Calculated properties

Compound  System  Functional  Surface energy γ [J m-2]
cubic GaV4S8(0 0 1)  4.8 Å thick  SevenNet-l3i5 (machine-learned potential)  0.27